Calculated properties

With CCSD(T)//ωB97X-D3(BJ), we obtain for the gas-phase protolysis SiHCl3 + CH3OH → SiCl3OCH3 + H2 an enthalpy of reaction at 298 K of -106.3 kJ mol⁻¹.

Calculations on the gas-phase reaction SbH2(OMe) → SbH + MeOH with r2SCAN-D4//PBE0-D3(BJ) (remark: not checked against measurements) yield a reaction enthalpy at 298 K of 95.9 kJ mol⁻¹.

With optB88-vdW//PBE0-D3(BJ), we obtain for the gas-phase reaction Si(CH3)3(OCH(CH2N(CH3)2)(CH3)) → CH3CHCHN(CH3)CH3 + Si(CH3)3(OH) (remark: not checked against measurements) a reaction enthalpy at 298 K of 33.2 kJ mol⁻¹.

With PBE0-D3(BJ), we obtain for the gas-phase reaction GeH3Br → GeH2 + HBr (remark: not checked against measurements) a reaction enthalpy at 298 K of 230.7 kJ mol⁻¹ and a ΔS of reaction at T = 298 K and p = 1 bar of 143 J/(mol K).

Calculations on the gas-phase reaction CH3C(CH3)2CH3 → CH3C(CH3)CH3 + CH3 with r2SCAN-D4//PBE0-D3(BJ) yield a reaction enthalpy at 298 K of 320.9 kJ mol⁻¹.

With r2SCAN-D4//PBE0-D3(BJ), we obtain for the gas-phase reaction GaCl2(OMe) → GaHCl2 + HCHO (remark: not checked against measurements) a reaction enthalpy at 298 K of 132.6 kJ mol⁻¹.

Calculations on the gas-phase protolysis CoCp2 + HCl → CoCpCl + CpH with PBE0-D3(BJ)//ωB97X-D3(BJ) (remark: the same calculation in ωB97M-V missed its lab check on transition metals' reaction enthalpies) yield an enthalpy of reaction at 298 K of -5.6 kJ mol⁻¹.

Calculations on the gas-phase reaction Al(CH3O)Cl2 → Al(HCHO)Cl2 + H with r2SCAN+rVV10//PBE0-D3(BJ) (remark: not checked against measurements) yield a reaction enthalpy at 298 K of 379.4 kJ mol⁻¹.

With optB88-vdW//PBE0-D3(BJ), we obtain for the gas-phase reaction Ru(dmpd)2 → Ru(CH3C(CH2)CHC(CH2)CH2) + Hdmpd (Hdmpd: 2,4-dimethyl-1,3-pentadiene, dmpd: 2,4-dimethylpentadienyl) (remark: not checked against measurements) a reaction enthalpy at 298 K of 382.2 kJ mol⁻¹.

With rev-vdW-DF2//PBE0-D3(BJ), we obtain for the gas-phase reaction Al(CH3CH(CH2)CH3)2(iPr-amd) → Al(CH3CH(CH2)CH3)(iPr-amd)(CH3) + CH3CHCH2 (iPr-amd: N,N'-diisopropylacetamidinate) (remark: not checked against measurements) a reaction enthalpy at 298 K of 75.9 kJ mol⁻¹.

With CCSD(T)//PBE0-D3(BJ), we obtain for the gas-phase reaction RhCl3 + SiH4 → RhHCl2 + SiH3Cl (remark: not checked against measurements; a ground state's spin is unsure; a large T1 diagnostic; the program warned about an electronic state) a reaction enthalpy at 298 K of -69.0 kJ mol⁻¹.

Calculations on the gas-phase reaction AlH2(NEtMe) → AlH + HNEtMe with ωB97M-V//PBE0-D3(BJ) (remark: not checked against measurements) yield a reaction enthalpy at 298 K of 205.2 kJ mol⁻¹, a ΔrG (298 K, 1 bar) of 163 kJ mol⁻¹, a ΔrG (500 K, 1 bar) of 134 kJ mol⁻¹ and a ΔrG (700 K, 1 bar) of 107 kJ mol⁻¹.

Calculations on the gas-phase reaction Zn(C2H5)(acac) → Zn(C2H5) + acac (acac: acetylacetonate) with optB88-vdW//PBE0-D3(BJ) (remark: not checked against measurements) yield a reaction enthalpy at 298 K of 373.1 kJ mol⁻¹.

With CCSD(T)//ωB97X-D3(BJ), we obtain for the bimolecular gas-phase addition step SiH4 + WOF4 → W(SiH3)(OH)F4 (remark: not checked against measurements) an enthalpy of reaction at 298 K of 130.1 kJ mol⁻¹.

Calculations on the gas-phase protolysis ZrCl4 + N2H4 → Zr(NH2NH)Cl3 + HCl with ωB97M-V//ωB97X-D3(BJ) (remark: this method missed its lab check on transition metals' reaction enthalpies) yield an enthalpy of reaction at 298 K of 13.2 kJ mol⁻¹, a ΔGr at 1 bar and 100 °C of 15.7 kJ mol⁻¹, a ΔGr at 1 bar and 200 °C of 16.1 kJ mol⁻¹, a ΔGr at 1 bar and 300 °C of 16.3 kJ mol⁻¹ and a ΔGr at 1 bar and 400 °C of 16.3 kJ mol⁻¹.

With PBE0-D3(BJ)//ωB97X-D3(BJ), we obtain for the gas-phase silylation Ru(CH3)Cp(CO)2 + Si2H6 → Ru(SiH3)Cp(CO)2 + SiH3CH3 (remark: not checked against measurements) an enthalpy of reaction at 298 K of -123.2 kJ mol⁻¹.